First-principles data

r2SCAN run on fcc copper finished: density of states within about 0.4 eV of the Fermi level = 0.312 states/eV per atom
PBEsol run on monoclinic ordered Hf0.5Zr0.5WSi2 (#6) finished: density of states within about 0.4 eV of the Fermi level = 0.497 states/eV per atom
LAK run on Ti2CSn MAX phase, neutral missing Ti atom (V_Ti), 32-atom cell finished: density of states within about 0.4 eV of the Fermi level = 0.364 states/eV per atom
WC run on hexagonal Ta4MnS8 (#194), neutral Mn on the Ta site (Mn_Ta) (site 2 of 2), 26-atom cell finished: density of states within about 0.4 eV of the Fermi level = 0.273 states/eV per atom, spin polarisation near the Fermi level = 31.93 %, net spin moment of the cell = 8.957 μB, largest spin moment on one atom = 3.936 μB
PBE run on Nb3CP2 (R32) (remark: doubtful) finished: density of states within about 0.4 eV of the Fermi level = 0.605 states/eV per atom
PBEsol run on Zr3C2N (Immm) finished: density of states within about 0.4 eV of the Fermi level = 0.214 states/eV per atom
PBE run on ordered Zr0.5Ti1.5Te2P, nanosheet finished: density of states within about 0.4 eV of the Fermi level = 0.456 states/eV per atom
PBEsol run on tetragonal Zr2CuSe4 (#141), neutral Cu on the Se site (Cu_Se), 28-atom cell finished: density of states within about 0.4 eV of the Fermi level = 0.427 states/eV per atom